WSi$_3$O$_8$ (#5) was studied in MACE-MPA-0 (machine-learned potential), where its mean atomic volume equals 17.4 Å3/atom.

Ti$_4$CoAl$_7$ (#44) was studied in SevenNet-l3i5 (machine-learned potential), where its mean atomic volume equals 15.3 Å3/atom.

Within GGA-PBEsol, TiCrC2 (R-3m) (-3.6% uniaxial strain along [0001]) is found to have a mean atomic volume of 8.8 Å3/atom.

Ge$_3$Br$_2$I$_4$ (#164) (+1% (0001) biaxial strain) was studied in optB88-vdW, where its mean atomic volume equals 35.7 Å3/atom.